Simulation summary

Hf3In2 (R-3m), at 1 GPa by DFT-PBEsol -> reflectance at 589 nm 51.12 %, index of refraction n for 589 nm light 3.474, imaginary refractive index (589 nm) 2.901, index of refraction n for 193 nm light 1.309, imaginary refractive index (193 nm) 2.259
Pd4AgAuSn2 (P4/nmm) by DFT-PBEsol (remark: doubtful: two programs disagree under PBEsol) -> reflectance at 589 nm 48.53 %, index of refraction n for 589 nm light 1.558, index of refraction n for 193 nm light 1.633
PdAu2Zn2 (R-3m) by DFT-PBEsol -> reflectance at 589 nm 67.61 %, index of refraction n for 589 nm light 1.487, imaginary refractive index (589 nm) 3.490, imaginary refractive index (193 nm) 1.638
Ir7Hg (Fm-3m) by MVS -> reflectance at 589 nm 75.67 %, index of refraction n for 589 nm light 2.401, imaginary refractive index (589 nm) 5.283, index of refraction n for 193 nm light 1.063, imaginary refractive index (193 nm) 1.761
gamma-TeO2, -1% strain applied along the [001] axis by HSE06+BSE -> reflectance at 589 nm 16.38 %, index of refraction n for 589 nm light 2.360 [lab value: unstrained TeO2 (phase not stated): refractive index = 2.26 (at 633 nm, circularly polarised light)]
W2Si (P-31m), +2% equibiaxial strain in (0001) by TASK -> reflectance at 589 nm 47.53 %, index of refraction n for 589 nm light 4.093, imaginary refractive index (589 nm) 2.294, index of refraction n for 193 nm light 1.629, imaginary refractive index (193 nm) 2.726
V2Ni5Pd5 (Pmmm), on the lattice of Nb2Ni5Pd5 by DFT-r2SCAN (remark: doubtful) -> reflectance at 589 nm 70.29 %, index of refraction n for 589 nm light 2.886, imaginary refractive index (589 nm) 4.874, index of refraction n for 193 nm light 0.885, imaginary refractive index (193 nm) 1.902
AgCuIn2Te4 (I-42m) by DFT-PBEsol -> reflectance at 589 nm 31.74 %, index of refraction n for 589 nm light 3.180, imaginary refractive index (589 nm) 1.078, index of refraction n for 193 nm light 1.189, imaginary refractive index (193 nm) 2.078
Hf2OF5 (Immm) by DFT-PBEsol -> reflectance at 589 nm 0.510 %, index of refraction n for 589 nm light 0.921, imaginary refractive index (589 nm) 0.113, index of refraction n for 193 nm light 1.751, imaginary refractive index (193 nm) 0.391
TaPt (Pm-3m) by DFT-PBEsol -> reflectance at 589 nm 82.14 %, index of refraction n for 589 nm light 0.663, imaginary refractive index (589 nm) 3.475
PdAg2Cu3Sn6 (P3m1) by DFT-PBEsol -> reflectance at 589 nm 79.39 %, index of refraction n for 589 nm light 1.844, imaginary refractive index (589 nm) 5.263, index of refraction n for 193 nm light 0.792, imaginary refractive index (193 nm) 1.939
GeSnS2Te2 (P-3m1) by DFT-PBEsol -> reflectance at 589 nm 43.92 %, index of refraction n for 589 nm light 2.607, imaginary refractive index (589 nm) 2.364, index of refraction n for 193 nm light 1.146, imaginary refractive index (193 nm) 2.246
LaPd4Si (Cmmm) by DFT-r2SCAN -> reflectance at 589 nm 59.77 %, index of refraction n for 589 nm light 2.338, imaginary refractive index (589 nm) 3.479, index of refraction n for 193 nm light 1.354, imaginary refractive index (193 nm) 1.497
ZnSn2Se3 (I4/mmm), on the lattice of CdSn2Se3 by DFT-PBEsol -> reflectance at 589 nm 53.90 %, index of refraction n for 589 nm light 4.519, imaginary refractive index (589 nm) 2.958, index of refraction n for 193 nm light 1.370, imaginary refractive index (193 nm) 1.906
MoRu5 (Cmmm), under 6 GPa pressure by vdW-DF2 -> reflectance at 589 nm 73.25 %, index of refraction n for 589 nm light 3.608, imaginary refractive index (589 nm) 5.720, index of refraction n for 193 nm light 0.688, imaginary refractive index (193 nm) 2.431
NbAg3 (P4/nmm), -1.5% [001] uniaxial strain, lateral dimensions fixed by DFT-r2SCAN -> reflectance at 589 nm 66.92 %, index of refraction n for 589 nm light 2.096, imaginary refractive index (589 nm) 3.970, index of refraction n for 193 nm light 1.061, imaginary refractive index (193 nm) 1.774
PtCo3Al4 (P4/mmm) by MVS -> reflectance at 589 nm 48.73 %, index of refraction n for 589 nm light 2.367, imaginary refractive index (589 nm) 2.670, index of refraction n for 193 nm light 2.369, imaginary refractive index (193 nm) 2.105
Zr2AuIn3 (R-3m) by WC -> reflectance at 589 nm 48.06 %, imaginary refractive index (589 nm) 2.595, index of refraction n for 193 nm light 1.056, imaginary refractive index (193 nm) 2.418
HfZrTaSe6 (R3) by DFT (LDA) -> reflectance at 589 nm 38.55 %, index of refraction n for 589 nm light 2.192, imaginary refractive index (589 nm) 2.020, index of refraction n for 193 nm light 1.997, imaginary refractive index (193 nm) 2.222
In4Bi (P-3m1), [0001], [11-20] shear strain component = +1.2% by DFT-r2SCAN -> reflectance at 589 nm 85.50 %, index of refraction n for 589 nm light 1.668, imaginary refractive index (589 nm) 6.235, index of refraction n for 193 nm light 0.161, imaginary refractive index (193 nm) 1.908
Pd4Ag5 (C2/m) by SCAN -> reflectance at 589 nm 58.78 %, index of refraction n for 589 nm light 2.419, imaginary refractive index (589 nm) 3.433, index of refraction n for 193 nm light 0.983, imaginary refractive index (193 nm) 1.344
V2MoO8 (Cmm2) by DFT-r2SCAN (remark: doubtful: two programs disagree under PBEsol) -> reflectance at 589 nm 25.54 %, index of refraction n for 589 nm light 3.037, imaginary refractive index (193 nm) 1.389
SrCaFePbO6 (F-43m) by BEEF-vdW -> reflectance at 589 nm 45.56 %, index of refraction n for 589 nm light 2.143, imaginary refractive index (589 nm) 2.422, index of refraction n for 193 nm light 1.495, imaginary refractive index (193 nm) 1.211
Ti2Zr2O (P4/mmm), +1.6% biaxial strain parallel to (110), zero out-of-plane strain by DFT-PBEsol -> reflectance at 589 nm 61.00 %, index of refraction n for 589 nm light 3.065, imaginary refractive index (589 nm) 3.862, index of refraction n for 193 nm light 1.019, imaginary refractive index (193 nm) 1.868